Calculated properties

compound, space group, method, lowest optical phonon at the zone centre (negative if imaginary) [cm⁻¹], mean electronic relative permittivity, long-wavelength refractive index (mean over directions), birefringence (extraordinary less ordinary index)
InLu3S6, "R3, rhombohedral", DFT (r2SCAN), 69.26, 6.271, 2.504, -0.017